Calculated properties

formula, case, functional, remark, "Mo 3d5/2 BE (vs. E_F, one-point calibration to experiment) [eV]", Mo 3d5/2 CLS relative to the substrate component [eV]
uncovered (110) face of molybdenum, "surface Mo atom (bonded to H and 10 Mo; level with the adsorbate-free surface's top heavy atom; one of 2 alike) beside reacted SiH2(NHtBu)2 (split into C8H21N2Si (on Mo) and H (on Mo)), surface coverage 0.65 nm⁻²", RPBE ΔSCF on r2SCAN+rVV10 geometries, "its lab check passed, but had no case like this; other products may be lower", 227.70, -0.19